Simulation summary

formula  theory  remark  result
an O vacancy in amorphous In-Zn oxide (In:Zn = 2:1)  r²SCAN  a learned potential made the glass; not checked against measurements  σ$_{Em}$,LR over samples, from the deepest site, q = +2 0.25 eV
hydrogen interstitial (H_i) in a-In-Ga-Zn-O with In:Ga:Zn = 10:1:1  HSE  a learned potential made the glass; the activation energy is too high, to judge by measurements  σ$_{Em}$,LR over samples, from the deepest site, q = +1 0.15 eV
interstitial H in amorphous Ga-Zn oxide (Ga:Zn = 1:2)  HISS  a learned potential made the glass; the activation energy is too high, to judge by measurements  σ$_{Em}$,LR over samples, from the deepest site, q = +1 0.19 eV
an O vacancy in amorphous In-Ga oxide (In:Ga = 3:1)  DD-PBE0  a learned potential made the glass; not checked against measurements  σ$_{Em}$,LR over samples, from the deepest site, q = +2 0.23 eV
interstitial H in amorphous In-Ga-Zn oxide (In:Ga:Zn = 1:1:4)  HSE  a learned potential made the glass; the activation energy is too high, to judge by measurements  σ$_{Em}$,LR over samples, from the deepest site, q = +1 0.12 eV
interstitial H in amorphous In-Ga-Zn oxide (In:Ga:Zn = 3:2:1)  HSE  a learned potential made the glass; the activation energy is too high, to judge by measurements  σ$_{Em}$,LR over samples, from the deepest site, q = +1 0.17 eV
hydrogen interstitial (H_i) in a-In-Ga-Zn-O with In:Ga:Zn = 1:2:1  r²SCAN  a learned potential made the glass; the activation energy is too high, to judge by measurements  σ$_{Em}$,LR over samples, from the deepest site, q = +1 0.18 eV
interstitial hydrogen in amorphous indium gallium oxide (In:Ga = 1:2)  HSE  a learned potential made the glass; the activation energy is too high, to judge by measurements  σ$_{Em}$,LR over samples, from the deepest site, q = +1 0.20 eV
hydrogen interstitial (H_i) in a-In-Ga-Zn-O with In:Ga:Zn = 2:1:1  HSE06 (relaxed in HSE06)  a learned potential made the glass; the activation energy is too high, to judge by measurements  σ$_{Em}$,LR over samples, from the deepest site, q = +1 0.20 eV
O vacancy in amorphous In–Ga–Zn–O with a cation ratio In:Ga:Zn of 1:3:6  HSE06 (relaxed in HSE06)  a learned potential made the glass; not checked against measurements  σ$_{Em}$,LR over samples, from the deepest site, q = +2 0.31 eV
an O vacancy in amorphous InGaZnO4 of low density (4.75 g/cm³)  HSE06 (relaxed in HSE06)  a learned potential made the glass; not checked against measurements  σ$_{Em}$,LR over samples, from the deepest site, q = +2 0.13 eV
hydrogen interstitial (H_i) in a-In-Ga-Zn-O with In:Ga:Zn = 4:1:1  r²SCAN  a learned potential made the glass; the activation energy is too high, to judge by measurements  σ$_{Em}$,LR over samples, from the deepest site, q = +1 0.15 eV
interstitial H in amorphous Ga-Zn oxide (Ga:Zn = 5:1)  r²SCAN  a learned potential made the glass; the activation energy is too high, to judge by measurements  σ$_{Em}$,LR over samples, from the deepest site, q = +1 0.29 eV
interstitial hydrogen in amorphous indium zinc oxide (In:Zn = 1:3)  HISS  a learned potential made the glass; the activation energy is too high, to judge by measurements  σ$_{Em}$,LR over samples, from the deepest site, q = +1 0.14 eV
interstitial hydrogen in amorphous indium zinc oxide (In:Zn = 1:1)  HSE  a learned potential made the glass; the activation energy is too high, to judge by measurements  σ$_{Em}$,LR over samples, from the deepest site, q = +1 0.13 eV
O-site vacancy in 1:5 In:Zn amorphous oxide (cation atomic ratio)  HISS  a learned potential made the glass; not checked against measurements  σ$_{Em}$,LR over samples, from the deepest site, q = +2 0.24 eV
an O vacancy in amorphous Ga-Zn oxide (Ga:Zn = 1:1)  DD-PBE0  a learned potential made the glass; not checked against measurements  σ$_{Em}$,LR over samples, from the deepest site, q = +2 0.24 eV
an O vacancy in amorphous Ga-Zn oxide (Ga:Zn = 2:1)  DD-PBE0  a learned potential made the glass; not checked against measurements  σ$_{Em}$,LR over samples, from the deepest site, q = +2 0.28 eV
hydrogen interstitial (H_i) in a-In-Ga-Zn-O with In:Ga:Zn = 1:4:1  HSE06 (relaxed in HSE06)  a learned potential made the glass; the activation energy is too high, to judge by measurements  σ$_{Em}$,LR over samples, from the deepest site, q = +1 0.12 eV
an O vacancy in amorphous In2O3  HSE06 (relaxed in HSE06)  a learned potential made the glass; not checked against measurements  σ$_{Em}$,LR over samples, from the deepest site, q = +2 0.19 eV
O-site vacancy in 1:1 In:Ga amorphous oxide (cation atomic ratio)  HSE  a learned potential made the glass; not checked against measurements  σ$_{Em}$,LR over samples, from the deepest site, q = +2 0.29 eV
interstitial hydrogen in amorphous indium gallium oxide (In:Ga = 2:1)  HISS  a learned potential made the glass; the activation energy is too high, to judge by measurements  σ$_{Em}$,LR over samples, from the deepest site, q = +1 0.17 eV